Calculated properties

amorphous InGaZnO$_{4}$ with 6.9 OH groups/nm², surface Ga atom (bonded to H and 3 O; 1.0 Å below the adsorbate-free surface's top heavy atom) beside reacted B2H6 (split into B2H5 (on O) and H (on Ga)), θ = 0.86 nm⁻²
functional: r²SCAN+rVV10
remark: one small patch, and a learned potential made the glass; the surface is metastable, as it has a lower form; other products may be lower
bond length Ga-H: 1.54 Å
shortest bond length Ga-O: 1.85 Å
longest bond length Ga-O: 1.95 Å